Computed values

Calculations on an In-for-Nb substitution in A15 Nb3Sn (1 in 24) with r2SCAN yield a cell length a of 5.316 Å, an average distance from the dopant site to its 14 nearest neighbors of 3.146 Å and an atomic volume change ΔΩ/Ω0 of 0.684 %.
With r2SCAN, we obtain for Ag2 Au3 (I4/mmm, No. 139) a cell length a of 2.910 Å and a lattice parameter c of 20.57 Å.
With PBEsol, we obtain for In3 Pt2 (P-3m1, No. 164) a cell length a of 4.543 Å and a lattice parameter c of 5.544 Å. Experiment gives it a = 4.53, c = 5.51 Å (D5_13).
Calculations on an Al-for-Si substitution in Mo1 Si2 Ta2 (P4/mbm, No. 127) (1 in 12) with r2SCAN yield a cell length a of 6.569 Å, a lattice parameter c of 3.538 Å, an average distance from the dopant site to its 9 nearest neighbors of 2.626 Å and an atomic volume change ΔΩ/Ω0 of 0.569 %.
With r2SCAN+D3(BJ), we obtain for Nb1 S4 Se2 Sn2 (C2/m, No. 12) a cell length a of 13.61 Å, a cell length b of 3.597 Å, a lattice parameter c of 8.849 Å, a ρ of 4.858 g/cm³, an average nearest-neighbor distance of 2.541 Å and a conventional unit-cell parameter β of 103.4 °.
Calculations on a Tl-for-Al substitution (site 3 of 5) in Al7 Ga1 La2 (P-4m2, No. 115) (14.3% Tl) with PBEsol yield a cell length a of 4.444 Å, a lattice parameter c of 10.94 Å, an average distance from the dopant site to its 4 nearest neighbors of 2.720 Å and an atomic volume change ΔΩ/Ω0 of 4.556 %.
With HSE06, we obtain for Si substituting for P in CsPO2H2 (Pnma) (1 in 8) a cell length a of 8.656 Å, a cell length b of 6.699 Å, a lattice parameter c of 8.186 Å, an average distance from the dopant site to its 4 nearest neighbors of 1.557 Å and an atomic volume change ΔΩ/Ω0 of 0.681 %.
Calculations on a Br-for-Ge substitution in pyrite-type GeN2 (Pa-3, No. 205) (1 in 8) with r2SCAN yield a cell length a of 4.768 Å, an average distance from the dopant site to its 6 nearest neighbors of 2.224 Å and an atomic volume change ΔΩ/Ω0 of 5.518 %.